Formula; Symmetry; System; Functional; Remark; Result
cubic Rh3Bi2S2; I2_13, no. 199; -; GGA-PBEsol; -; D(E) averaged from about 0.4 eV below to about 0.4 eV above EF 0.501 states/eV per atom
orthorhombic Sr2Pt4GaAl3; C222, no. 21; -; vdW-DF-C09; -; D(E) averaged from about 0.4 eV below to about 0.4 eV above EF 0.480 states/eV per atom
orthorhombic MnFeCo4Ni4; Pmm2, no. 25; -; GGA-PBEsol; doubtful; "D(E) averaged from about 0.4 eV below to about 0.4 eV above EF 1.246 states/eV per atom; spin polarization ratio near the Fermi energy -45.49 %; shear modulus (VRH average) 125.5 GPa; Hill-averaged Young's modulus 316.9 GPa; maximum local spin moment 1.971 μB; mixing energy relative to MnFe5Ni4 and MnCo5Ni4 in the Pmmm structure 2.497 meV atom⁻¹"
orthorhombic PdCu2Se4; Imma, no. 74; neutral vacant Se site (next to 2 Cu and 2 Pd), periodic cell with 28 atoms; GGA-PBEsol; -; D(E) averaged from about 0.4 eV below to about 0.4 eV above EF 0.600 states/eV per atom
delta-AuSn; P6_3/mmc, no. 194; Sn-site Y, dopant: Y, 12.5%; r²SCAN; -; D(E) averaged from about 0.4 eV below to about 0.4 eV above EF 0.366 states/eV per atom
monoclinic EuLaI4; C2/c, no. 15; Eu-site Ti, 1 of 4 replaced; HSE06; doubtful; D(E) averaged from about 0.4 eV below to about 0.4 eV above EF 0.106 states/eV per atom
tetragonal SrLa5In4; P4/mmm, no. 123; In-site Cd (site 2 of 2), 1 of 16 replaced; AM05; -; D(E) averaged from about 0.4 eV below to about 0.4 eV above EF 1.072 states/eV per atom
monoclinic Ca3Ni2Sn4; C2/m, no. 12; -; GGA-PBEsol; -; D(E) averaged from about 0.4 eV below to about 0.4 eV above EF 0.547 states/eV per atom
Fe3Ge; Fm-3m; Ca substituting for Fe (next to 4 Fe and 4 Ge), 1 in 24; v2-sregTM; -; "D(E) averaged from about 0.4 eV below to about 0.4 eV above EF 0.772 states/eV per atom; spin polarization ratio near the Fermi energy -37.62 %; total spin magnetic moment of the cell 50.88 μB; maximum local spin moment 2.542 μB"
monoclinic TiSnNbS6; Cm, no. 8; Sn-site Bi, dopant: Bi, 16.7%; r²SCAN+D3(BJ); -; D(E) averaged from about 0.4 eV below to about 0.4 eV above EF 0.310 states/eV per atom
orthorhombic RhNi3Si2; Pmc2_1, no. 26; -; LDA; -; D(E) averaged from about 0.4 eV below to about 0.4 eV above EF 0.324 states/eV per atom
Sc3Zr5N8; R-3m; O substituting for N (next to 3 Sc and 3 Zr), 1 in 16; r²SCAN+rVV10; -; D(E) averaged from about 0.4 eV below to about 0.4 eV above EF 0.276 states/eV per atom
Ca4AsP7; Cm; -; r²SCAN+rVV10; -; D(E) averaged from about 0.4 eV below to about 0.4 eV above EF 0.175 states/eV per atom
LaMn7O12; Im-3; Sn substituting for Mn (4-fold site), 1 in 14; GGA-PBEsol; -; "D(E) averaged from about 0.4 eV below to about 0.4 eV above EF 0.419 states/eV per atom; spin polarization ratio near the Fermi energy -17.83 %; total spin magnetic moment of the cell 50.15 μB; maximum local spin moment 3.571 μB"
Ti2InN MAX phase; -; In-site Be, 1 of 8 replaced; MS1; -; D(E) averaged from about 0.4 eV below to about 0.4 eV above EF 0.467 states/eV per atom
trigonal Pt2Cu; P3m1, no. 156; neutral vacant Pt site (site 1 of 4), periodic cell with 36 atoms; GGA-PBEsol; -; D(E) averaged from about 0.4 eV below to about 0.4 eV above EF 0.846 states/eV per atom
cubic Ca4Ir; Pm-3m, no. 221; neutral vacant Ir site, periodic cell with 40 atoms; GGA-PBEsol; -; D(E) averaged from about 0.4 eV below to about 0.4 eV above EF 0.706 states/eV per atom
tetragonal MnFe3Al4; P4/mmm, no. 123; Fe-site Cr (site 2 of 2), 1 of 12 replaced; BEEF-vdW; -; "D(E) averaged from about 0.4 eV below to about 0.4 eV above EF 0.866 states/eV per atom; spin polarization ratio near the Fermi energy -55.02 %; total spin magnetic moment of the cell 19.41 μB; maximum local spin moment 2.543 μB"
tetragonal MgSc2Au; P4/mmm, no. 123; Mg-site Ag, 1 of 8 replaced; r²SCAN+rVV10; -; D(E) averaged from about 0.4 eV below to about 0.4 eV above EF 0.597 states/eV per atom
rhombohedral Ta2V3Ni; R-3m, no. 166; Ta-site Nb, 1 of 8 replaced; GGA-PBEsol; -; D(E) averaged from about 0.4 eV below to about 0.4 eV above EF 1.133 states/eV per atom
trigonal Hf6BGe2; P31m, no. 157; neutral vacant Hf site (14-fold site), periodic cell with 27 atoms; r²SCAN; -; D(E) averaged from about 0.4 eV below to about 0.4 eV above EF 0.658 states/eV per atom
tetragonal Mg2TiGa; P4/mmm, no. 123; Ti-site Mo, 1 of 8 replaced; GGA-PBEsol; -; D(E) averaged from about 0.4 eV below to about 0.4 eV above EF 0.535 states/eV per atom
tetragonal Ta3Nb4Fe; P4/mmm, no. 123; neutral vacant Nb site (8-fold site), periodic cell with 32 atoms; r²SCAN+rVV10; -; "D(E) averaged from about 0.4 eV below to about 0.4 eV above EF 1.070 states/eV per atom; spin polarization ratio near the Fermi energy 1.36 %; maximum local spin moment 2.111 μB"
Mg19AlPd8Cu4; Cm; -; HSE06; -; D(E) averaged from about 0.4 eV below to about 0.4 eV above EF 0.286 states/eV per atom
tetragonal Sr2Zn4InAl3; P-4m2, no. 115; neutral vacant Al site (4-fold site), periodic cell with 30 atoms; r²SCAN; -; D(E) averaged from about 0.4 eV below to about 0.4 eV above EF 0.407 states/eV per atom
YGaAl2; P4/mmm; -; HSE12s; -; D(E) averaged from about 0.4 eV below to about 0.4 eV above EF 0.299 states/eV per atom
monoclinic CoCu2In3; C2/m, no. 12; -; vdW-DF; -; D(E) averaged from about 0.4 eV below to about 0.4 eV above EF 0.417 states/eV per atom
V3B2; P4/mbm; Cu substituting for V (6-fold site), 8.33% Cu; r²SCAN; -; D(E) averaged from about 0.4 eV below to about 0.4 eV above EF 0.472 states/eV per atom
Mo3B2; P4/mbm; Ge substituting for Mo (6-fold site), 4.17% Ge; HSE06; -; D(E) averaged from about 0.4 eV below to about 0.4 eV above EF 0.391 states/eV per atom
hexagonal Pt2Sn3; P6_3/mmc, no. 194; Sn-site Re (6-fold site), dopant: Re, 4.17%; GGA-PBEsol; -; "D(E) averaged from about 0.4 eV below to about 0.4 eV above EF 0.337 states/eV per atom; spin polarization ratio near the Fermi energy 0.06 %; total spin magnetic moment of the cell 0.957 μB; maximum local spin moment 0.899 μB"
NbPdGe; P-62m; neutral H interstitial, 27-atom cell; r²SCAN+SOC; -; D(E) averaged from about 0.4 eV below to about 0.4 eV above EF 0.634 states/eV per atom
Ti3Cu3O; Fd-3m; Ag substituting for Cu (6-fold site), 1 in 12; HSE06; -; D(E) averaged from about 0.4 eV below to about 0.4 eV above EF 0.596 states/eV per atom